crystal  symmetry  system  theory  remark  result
Ba3UAgS6  R-3c  Pa substituting for U, 1 in 4  rVV10+U  -  net spin magnetic moment per cell 3 μB; highest spin magnetic moment among all atomic sites 1.325 μB
orthorhombic Zr2PtSi2  Immm  -  HSE12  -  average DOS within approximately ±0.2 eV of the Fermi level 0.369 states/eV per atom
tetragonal BaCu6As2  P4/mmm  substitutional Ge on the As site, 1 of 8 replaced  SevenNet-l3i5 (machine-learned potential)  -  substitution energy E_sub 0.5 eV
tetragonal RhCoP  P4/nmm  (1 0 1) surface, 9.0 Å thick film  PBEsol  -  net magnetization 0.1 μ_B/atom
monoclinic RhMn2NiSe8  C2/m  -  rVV10  not the ground state  energy relative to the composition-weighted average of RhNi3Se8 and RhMn3Se8 in their P-3m1 forms 13.53 meV per atom; Poisson's ratio νH in the Hill approximation 0.325
monoclinic ScBi3O6  P2_1/c  neutral O-site vacancy (site 1 of 3), supercell of 40 atoms  r2SCAN  -  average outward movement of the atoms coordinating the defect site -0.199 Å; largest host-atom relaxation distance 0.680 Å
Cu2Ga4P2Se3S  C2  -  HSE06  -  E_form -0.6 eV/atom
hexagonal SrHOCl  P6_3mc  -  r2SCAN+D4  -  calculated energy band gap 5.7 eV
cubic MgRhPtAl  F-43m  -  HSE06  -  average DOS within approximately ±0.4 eV of the Fermi level 0.301 states/eV per atom
orthorhombic OsGa2  Fddd  neutral Os-site vacancy, Ga-rich limit, 36-atom supercell  PET-OMAD-S (machine-learned potential)  -  E_f 0.7 eV
Ca3Ga2O6  I4/mmm  N substituting for O (2-fold site), 16.7% N  r2SCAN+D3(BJ)-ATM  -  net spin magnetic moment per cell 1 μB; highest spin magnetic moment among all atomic sites 0.705 μB
cubic NbFeIrAl  F-43m  neutral Ir-on-Nb antisite, supercell of 32 atoms  PBEsol  -  average DOS within approximately ±0.4 eV of the Fermi level 0.555 states/eV per atom; spin polarisation of the electronic states near the Fermi level 44.02 %; net spin magnetic moment per cell 7.847 μB; highest spin magnetic moment among all atomic sites 1.656 μB
La5Ga2  C2/c  (001) surface, 8.7 Å film  HSE06  doubtful: it includes the strain energy of another functional's geometry  γ_surf 0.8 J m⁻²
K2MgGeSe4  -  (100) surface slab, thickness: approx. 12 Å, indexing: ordered cell, substitution: Te for outermost Se  vdW-DF  -  CBM depth below vacuum 3.9 eV
rhombohedral HfTa4VC4  R-3m  neutral vanadium-on-Hf antisite, 40-atom cell, μi = μi(pure element)  r2SCAN  -  E_f 1.5 eV
tetragonal CrAl  P4/nmm  (1 0 0) surface, 11.9 Å thick film  r2SCAN  -  γ_surf 2.7 J m⁻²
AgCuNiSn  P21/m  -  HSE06  -  average DOS within approximately ±0.4 eV of the Fermi level 0.266 states/eV per atom
Cd3Hg3S2Se4  P1  -  PBEsol  -  E_form -0.4 eV/atom
orthorhombic Ge3Si  Pmma  substitutional Pb on the Ge site (site 3 of 3), 1 of 24 replaced  r2SCAN  -  calculated largest spacing between adjacent energy levels near the Fermi level 0.430 eV; calculated energy separation between the highest filled and lowest empty states 0.430 eV
triclinic W6Mo3Cr3C7N5  P1  -  PBEsol  -  E_form -0.3 eV/atom
tetragonal MgNiSi  P4/nmm  (1 0 0) surface, 3.8 Å thick film  LDA  doubtful  electron work function 4.5 eV
Ba2MgAu6Si  R-3m  -  SevenNet-0 (machine-learned potential)  -  G_VRH 15.93 GPa; Young's modulus (Voigt–Reuss–Hill average) 44.14 GPa; elastic stiffness c11 92.18 GPa; elastic stiffness c12 54.05 GPa; elastic stiffness c13 51.89 GPa; elastic stiffness c33 80.04 GPa
hexagonal SrCaNI  P6_3mc  substitutional S on the I site, 1 of 8 replaced  optB86b-vdW  -  net spin magnetic moment per cell 1 μB; highest spin magnetic moment among all atomic sites 0.217 μB
monoclinic RbKN4  C2/m  (0 1 0) surface, 4.4 Å thick film  LDA  -  average DOS within approximately ±0.2 eV of the Fermi level 0.816 states/eV per atom
tetragonal HfFeGe  P4/nmm  -  r2SCAN  -  average DOS within approximately ±0.2 eV of the Fermi level 0.474 states/eV per atom
Ge8SnSe7  Pm  middle pair  r2SCAN+rVV10  doubtful  pair association energy (negative favors association) -0.330 eV
trigonal Pd2SnSe3  P-3m1  (0001) surface, 5.0 Å thick film  PBEsol  -  average DOS within approximately ±0.2 eV of the Fermi level 0.637 states/eV per atom
Fe2Pd3Au  P4/mmm  (110) surface, 7.7 Å film  PBEsol  -  net magnetization 1.2 μ_B/atom
rhombohedral Ni6AgS8  R-3  neutral native S interstitial, 30-atom cell, μi = μi(pure element)  r2SCAN  -  E_f 1.5 eV
orthorhombic Ni5Si  Cmmm  (0 1 0) surface, 10.2 Å thick film  HSE06  doubtful: it includes the strain energy of another functional's geometry  γ_surf 2.4 J m⁻²
orthorhombic Ti2Ni3Si4  Cmce  (1 1 0) surface, 9.4 Å thick film  PBEsol  -  γ_surf 2.1 J m⁻²
monoclinic YHOS  P2_1/m  (0 1 0) surface, 9.7 Å thick film  SCAN+rVV10  -  CBM depth below vacuum 1.9 eV